Simulation summary

| compound | space group | method | m_h* (∥ a) [m_e] | m_h* (∥ b) [m_e] | hole effective mass along c [m_e] |
|---|---|---|---|---|---|
| RbGdMgTe3 | Cmcm | r²SCAN+rVV10 | 0.29 | 1.9 | 2.3 |